DFT results

formula  space group  case  method  remark  result
eulytine-type BGO  -  Pb on the Bi site  DFT-HSE06  -  transition level above valence band (+1/0) 1.05 eV; transition level below conduction band (+1/0) 3.90 eV; transition level above valence band (0/-1) 1.17 eV; transition level below conduction band (0/-1) 3.78 eV
triclinic C6H3N2SBr  P-1  O on the N site, Wyckoff 2i, at 0.31 0.73 0.94 in direct coordinates  DFT-HSE06  further charges may be stable  transition level above valence band (+1/0) 1.02 eV; transition level below conduction band (+1/0) 2.23 eV
InGa3N4  P3m1  In vacancy  DFT-HSE06  further charges may be stable  transition level above valence band (+2/+1) 0.39 eV; transition level below conduction band (+2/+1) 1.47 eV; transition level above valence band (+1/0) 1.55 eV; transition level below conduction band (+1/0) 0.30 eV
tetragonal AgHg2GaS4  I-42m  Li on the Hg site  DFT-HSE06  -  transition level above valence band (+1/-1) 0.21 eV; transition level below conduction band (+1/-1) 0.98 eV
2-manganese tetraphosphide  -  Se on the P site, Wyckoff 2i, at 0.3 0.65 0.42 in direct coordinates  r2SCAN with HSE06 band edges  further charges may be stable  transition level above valence band (+1/0) 1.11 eV; transition level below conduction band (+1/0) 0.42 eV
monoclinic hafnium dioxide  -  complex of the F interstitial and Y on the Hf site  DFT-r2SCAN  the host may rearrange around Y_Hf–F_i(-1); Y_Hf–F_i can rearrange into a lower defect  transition level above valence band (-1/-2) 0.93 eV
monoclinic La5O2NS4  C2/m  N vacancy  DD-RSH-CAM  further charges may be stable  transition level above valence band (+3/+2) 1.35 eV; transition level below conduction band (+3/+2) 1.31 eV; transition level above valence band (+2/+1) 2.19 eV; transition level below conduction band (+2/+1) 0.47 eV
GaAl7O12  R-3  O vacancy, site 18f at 0.0 0.16 0.25  r2SCAN with HSE06 band edges  further charges may be stable  transition level above valence band (+2/+1) 3.44 eV; transition level below conduction band (+2/+1) 3.96 eV; transition level above valence band (+1/0) 4.00 eV; transition level below conduction band (+1/0) 3.40 eV; transition level above valence band (0/-1) 7.19 eV; transition level below conduction band (0/-1) 0.21 eV